Crystal  System  Theory  Kinetic energy of the S along the normal (at 127.18 fs) [eV]
S/Mo(110) at a coverage of 14.3 atoms/nm²  recoil ejection of S from the surface, outermost S atom with 1 S-Mo bond to the surface, 6.231 eV recoil along the outward surface normal, 0.84 nm² cell, 0 K, single trajectory  r²SCAN molecular dynamics  0.26